First-principles data

* PdNiMg<sub>2</sub>Sb<sub>2</sub> (space group No. 115): r2SCAN+rVV10 ΔH<sub>f</sub> -0.55 eV per atom
* ScTh<sub>2</sub> (space group No. 139): PBEsol ΔH<sub>f</sub> 0.05 eV per atom
* TaAgS<sub>2</sub> (space group No. 160): r2SCAN ΔH<sub>f</sub> -0.84 eV per atom
* TiNiBa<sub>2</sub>O<sub>5</sub> (space group No. 123): r2SCAN+rVV10 ΔH<sub>f</sub> -2.75 eV per atom
* PtCs<sub>2</sub> (space group No. 194): r2SCAN+rVV10 ΔH<sub>f</sub> -0.09 eV per atom
* CrGaF<sub>6</sub> (space group No. 148): r2SCAN+U ΔH<sub>f</sub> -2.98 eV per atom
* BaRb<sub>4</sub>Sb<sub>2</sub> (space group No. 166): r2SCAN+rVV10 ΔH<sub>f</sub> -0.63 eV per atom
* MoNbNaO<sub>6</sub> (space group No. 146): r2SCANh ΔH<sub>f</sub> -2.41 eV per atom